DFT results

| crystal | symmetry | system | method | calculated energy gap [eV] |
|---|---|---|---|---|
| InGa4AlP6 | Cm | - | HSE06@PBE | 2.08 |
| ZrSSe | - | sheet | HSE03 | 1.15 |